First-principles data

According to PBE+U, Sr2TiSnO6 [P4/mcc] (remark: doubtful: it includes the strain energy of another functional's geometry) has an energy relative to the I4/m order of 8.802 meV/atom. At the r2SCAN meta-GGA level, tetragonal ordered SrHf0.5Ti0.5O3 [P4/mbm] (remark: doubtful: it includes the strain energy of another functional's geometry) shows an energy relative to the I4/m order of -0.263 meV/atom.